- Ca1 H1 P1 Zn1(11-20) (R-3m), 9.9 Å film: HSE12 electron affinity χ 2.49 eV
- Cd2 Se3 Zn1, (110)-oriented film, about 8 Å thick ({21-30} on the underlying hexagonal axes), with Te for the outermost Se: vdW-DF2 electron affinity χ 4.45 eV
- Re1 Te2 (P-1), isolated sheet, 2 layers: rVV10 electron affinity χ 3.98 eV
- Ag2 K1 Rb1 Te2(11-20) (P-3m1), 7.1 Å film: PBEsol electron affinity χ 2.95 eV